{"formula": "pristine monoclinic HfO2(001)", "case": "F atom (in C4F4; bonded to C, and to Hf of the surface) of reacted hexafluorobutadiene (split into C4F4 (on Hf and O) and 2 × F (on Hf)), θ = 0.95 nm⁻²", "xc": "HSE06 ΔSCF on r2SCAN+rVV10 geometries", "remark": "its lab check passed, but had no case like this; the surface is metastable, as it has a lower form; other products may be lower", "BE(F 1s) relative to E_vac of the surface prior to adsorption (single-line experimental calibration) [eV]": 691.57}
{"formula": "a shorted capacitor of wurtzite Al0.67Sc0.33N (0001) between Al(111) electrodes", "case": "8 cation planes thick, ordered alloy with zigzag chains of the rarer cation, fcc Al strained to fit the film, abrupt single-domain model, polarized from bottom to top, with one N vacancy in the layer of cation plane 3 from the bottom, one per 55 Å², neutral cell", "xc": "PBEsol with a finer k-mesh on r2SCAN+rVV10 geometries", "remark": "not checked against measurements; an electrode reconstructed", "VFE (uncorrected, relative to N2 at 0 K) [eV]": 4.39}
{"formula": "2H-phase MoS2 (P63/mmc) with 1.56% Cl-for-S substitution (dopant concentration 5.8×10²⁰ cm⁻³)", "case": "bulk van der Waals crystal, ordered neutral dopants, lattice fixed at undoped-host r2SCAN+rVV10 values, m (Cs) site, without spin-orbit coupling", "xc": "r2SCAN on r2SCAN+rVV10 geometries", "remark": "not checked against measurements; another form is close in energy, and other methods may prefer it", "energy change from undoped to doped crystal for the lowest majority-spin sublevel of the conduction band minimum [eV]": -0.440, "spectral weight of the lowest majority-spin level of the split conduction band minimum [%]": 9, "doping-induced shift of the second-lowest sublevel of the split conduction band edge (majority spin) [eV]": -0.048, "percentage spectral weight of the second-lowest split CBM level, majority-spin channel [%]": 56, "majority-spin shift of the third-lowest conduction-band-edge sublevel upon doping [eV]": 0.069, "majority-spin spectral weight of the third-lowest split conduction-band-edge level [%]": 31}
{"formula": "perovskite BaTiO3 with 1 Sc and 1 Nb both substituting for Ti per 8 formula units", "case": "most stable configuration found, cell and ions fully relaxed, Cm symmetry", "xc": "DFT-PBEsol", "remark": "not checked against measurements", "calculated VBM–CBM gap [eV]": 1.99}
{"formula": "polar orthorhombic (Pca21) Hf0.5Zr0.5O2 with La on 6.25% of the cation sites and Ta on 6.25% of the cation sites", "case": "(001) film at +2% biaxial strain, one quasi-random Hf14Zr14La2Ta2O64 cell", "xc": "r2SCAN+rVV10", "density (ρ) [g/cm^3]": 8.041, "effective polar phonon frequency [cm⁻¹]": 266}
{"formula": "Ru(CHD)(CO)3* → Ru(CO)3* + CHD* step on Ru(10-15)", "case": "chd: 1,3-cyclohexadiene", "xc": "r2SCAN+rVV10//rev-vdW-DF2", "remark": "this method puts whole depositions too far uphill", "reaction energy at infinite separation of the adsorbed species [eV]": -1.43}
{"formula": "bixbyite Y2O3", "case": "Al(Y)–Al(Y), charge -1, spin 1/2, on the Y site with 6 O at a mean 2.28 Å and the Y site with 6 O at a mean 2.28 Å, about C1 symmetry, nucleus: O with 1 Al at 1.86 Å and 3 Y at 2.37 to 2.40 Å, 2.4 Å from the atom with the most spin", "xc": "DFT-HSE06", "¹⁷O A-tensor eigenvalue of smallest magnitude [MHz]": -16.9, "¹⁷O principal hyperfine coupling constant (middle by magnitude) [MHz]": -17.5, "largest-magnitude principal value of the ¹⁷O hyperfine tensor [MHz]": -23.9, "core contribution to the ¹⁷O Fermi contact term [MHz]": 0.86}
{"formula": "additional cobalt atom in the amorphous La2O3 matrix", "case": "charge: +1, configurational average over supercells", "xc": "DD-PBE0 on r2SCAN geometries", "remark": "not checked against measurements; a learned potential made the glass; the glass settles at the lowest site, which raises the barrier; a lower path may be missing", "energy barrier to migrate 10 Å from the most stable site [eV]": 2.88}
{"formula": "Al(acac)(CH3)2 adsorbed on Pt(111)", "case": "acac: acetylacetonate", "xc": "optB88-vdW//rev-vdW-DF2", "remark": "the same calculation in rev-vdW-DF2 missed its lab check on binding energies; a bond is so stretched that an adsorbate may be little more than its pieces; some starts fell apart, so it may be short-lived", "harmonic ΔG_ads at 200 °C, 10 Pa [eV]": -0.16, "harmonic ΔG_ads at 300 °C, 10 Pa [eV]": 0.17, "harmonic ΔG_ads at 400 °C, 10 Pa [eV]": 0.49}
{"formula": "free-standing wz-GaN(0001) (bulk space group P6_3mc, thickness of 7 cation layers)", "case": "2×2 supercell, 3 OH⁻ adsorbed on the positive surface and as many H⁺ on the negative surface per 35 Å² cell", "xc": "r2SCAN+rVV10", "remark": "not checked against measurements", "CN_eff (cation layer 1 from the polarization's positive face)": 4.5, "CN_eff (cation layer 2 from the polarization's positive face)": 4.0, "CN_eff (cation layer 3 from the polarization's positive face)": 4.0, "CN_eff (cation layer 4 from the polarization's positive face)": 4.0, "CN_eff (cation layer 5 from the polarization's positive face)": 4.0, "CN_eff (cation layer 6 from the polarization's positive face)": 4.0}
{"formula": "c-Si", "case": "S(Si)–N(i), charge state 0, Cs symmetry", "xc": "PBEsol at r2SCAN's lattice", "remark": "may depend on the cell's size and k-points", "interatomic distance d_N–Si from the defect N, averaged over 3 adjacent Si atoms [angstrom]": 1.748, "interatomic distance d_S–Si from the defect S, averaged over 3 adjacent Si atoms [angstrom]": 2.326}
{"formula": "monoclinic ZrO2", "case": "Ga(Zr)–La(Zr), charge -1, spin 1/2, about C1 symmetry, nucleus: O with 1 Ga at 1.93 Å, 1 O at 2.12 Å, 1 Zr at 2.13 Å and 1 La at 2.48 Å, 2.12 Å from the atom with the most spin", "xc": "r2SCAN on HSE06 geometries", "remark": "this charge is never the stable one; in a test radical the isotropic part was over 25% off the all-electron value", "¹⁷O A_iso [MHz]": -87.2, "A_dip(¹⁷O) (A∥ = A_iso + 2A_dip) [MHz]": -73.6}
{"formula": "α-cristobalite SiO2(101) with 4.9 NH2 per nm²", "case": "Cl atom (bonded to Hf; one of 4 alike) of intact adsorbed HfCl4, coverage 0.61 per nm²", "xc": "r2SCAN+rVV10", "remark": "one of several forms of this termination; the surface is metastable, as it has a lower form", "Cl–Hf bond length [angstrom]": 2.40, "height relative to the topmost heavy atom of the surface before adsorption [angstrom]": 0.8}
{"formula": "amorphous phase of In-Ga-Zn-O with 1:4:1 cation stoichiometry", "case": "O atom (bonded to 2 In and 1 Zn at 1.91 to 2.19 Å), defect-free quenched configuration #4", "xc": "r2SCAN with semicore states", "remark": "such values missed their lab check; a learned potential made the glass", "electric quadrupole coupling constant C_Q of the O-17 nucleus [MHz]": 5.44}
{"formula": "amorphous HfO2/amorphous In3GaZn2O8 heterostructure", "case": "O atom (bonded to 1 Zn at 1.99 Å and 3 In at 2.10 to 2.27 Å; 0.2 Å from the defect's centre; 4.1 Å into the amorphous In3GaZn2O8 from the interface) at an O vacancy (charge +2; 4.0 Å into the amorphous In3GaZn2O8 from the interface) in a stack", "xc": "PBEsol ΔSCF on HSE06 geometries", "remark": "atoms' shifts narrowly missed their lab check; one small model of the interface; atoms move off their sites; the defect has rebonded away from its first site", "ΔBE(O 1s) vs. the interior mean of defect-free amorphous In3GaZn2O8 [eV]": 0.67, "O 1s ΔBE (initial-state part, ref. mean BE inside a-In3GaZn2O8 without the defect) [eV]": 0.88, "O 1s final-state shift, referenced to the mean peak position in the interior of the pristine amorphous In3GaZn2O8 [eV]": -0.21}
{"formula": "Al7BN8", "sg": "Cm, monoclinic", "case": "Mn(Al), chemically ordered alloy, 4b site, 4 N neighbors, mean bond length 1.90 Å", "xc": "DD-RSH-CAM", "remark": "a charge may not be stable; the carriers may be the host's own; this method missed its lab check", "q_min (lowest stable charge state) [e]": -2}
{"formula": "amorphous phase of In-Ga-Zn-O with 1:3:6 cation stoichiometry", "case": "Zn atom (bonded to 4 O; 2.96 Å from the defect) at an O vacancy (charge +2; the missing O was bonded to 4 Zn; nearest metals Zn at 2.4 Å, Zn at 2.8 Å, Zn at 3.0 Å, Zn at 3.1 Å and Ga at 3.6 Å)", "xc": "DFT-r2SCAN", "remark": "not checked against measurements; a learned potential made the glass; includes a lasting rearrangement of the glass; without the cell's charged background, about 0.2 eV higher per unit of positive charge; with the core hole its sign may differ", "initial-state Zn 1s core-level binding energy shift relative to the Zn average in the defect-free film [eV]": 0.66, "initial-state ΔBE(Zn 1s) vs. the same atom without the defect [eV]": 0.35}
{"formula": "bare α-Al2O3(1-102)", "case": "ordered monolayer of the carboxylic acid C13H26O2 (R-COOH → RCOO* + H*, R = dodecyl, H* on a surface anion), 4.11 molecules per nm², 1 per cell", "xc": "rev-vdW-DF2", "remark": "not checked against measurements", "grafting energy per molecule from the vapour onto the ungrafted surface (favourable when negative) [eV]": -3.92, "area-normalized reaction energy with respect to the uncoated substrate and the vapor (negative values favorable) [eV/nm²]": -16.1}
{"formula": "amorphous SiOₓ with x = 1.75 (modelled as Si40O70)", "case": "one He atom, at one cell's bottleneck, in a ring of 7 Si and 6 O atoms, centred 2.45 Å from the nearest atom of the undisturbed glass, closest contact He to O 2.52 Å", "xc": "rev-vdW-DF2 on r2SCAN+rVV10 geometries", "remark": "not checked against measurements; the glass is a bond-switching model", "permeation barrier (highest point on the lowest-barrier path through the glass, relative to the free gas) [eV]": 0.09, "diffusion activation energy E_D (maximum along the most favourable pathway through the glass, measured from the most stable site) [eV]": 0.14}
{"formula": "OsSi", "sg": "Pm-3m, cubic", "case": "chemical (antisite) disorder, long-range order parameter S = 0.75 (S = 1 fully ordered, S = 0 fully random), ferromagnetic starting moments", "xc": "DFT-PBEsol", "remark": "the lattice partly rebuilt itself on relaxing; relaxed without spin", "root mean square deviation (RMSD) of atomic positions from the lattice sites [angstrom]": 0.35, "maximum principal strain relative to the perfect crystal at equal volume, in any cell, ±2 percentage points [%]": 2.6}
{"formula": "Si-N bond scission by aqueous HF in SiF3-N(SiH3)2 (a model cluster for Si3N4)", "case": "explicit solvation by 6 further H2O, 1 mol dm⁻³ etchant, by an associative mechanism", "xc": "ωB97M-V/SMD//B3LYP-D4", "remark": "this method missed its lab check; the change with temperature is unreliable; ωB97M-V's Si-N barriers are far below those from measured etch rates", "maximum Gibbs energy rise from the reactants or any minimum to a later transition state at 80 °C [kJ/mol]": 38.9, "log10 of the per-bond transition state theory rate in s⁻¹ at 80 °C in 1 M etchant": 7.1}
{"formula": "gaseous GeMe(CF3)", "case": "name: methyl(trifluoromethyl)germanium", "xc": "binary-encounter-Bethe (BEB) theory on Hartree-Fock orbitals with an ωB97M-V threshold", "remark": "this method missed its lab check", "total electron ionization (EI) cross-section maximum [Å²]": 10.1}
{"formula": "diamond(111), with one H on each top C atom, after replacing 13.7 H per nm² by Cl", "case": "0.88 nm² slab cell", "xc": "r2SCAN+rVV10", "remark": "this coverage is unstable against its neighbours, or a lower structure was missed; this method missed its lab check on level shifts", "valence band maximum of the slab's upper half relative to vacuum [eV]": -6.05, "LUMO energy of the top half of the slab with respect to the vacuum level [eV]": -4.36}
{"formula": "Si vacancy near the interface of nitrided SiO2 on Si(110)", "case": "depth 2.7 Å in Si (interface 1), site coordinated by 4 Si", "xc": "DFT-r2SCAN", "remark": "one site in one model; one charge is only metastable; a nearby site is lower; a lower state of another sort isn't counted; the same calculation in HSE06 missed its lab check", "energy of the -1/-2 charge transition level above the valence-band maximum of silicon [eV]": 0.92}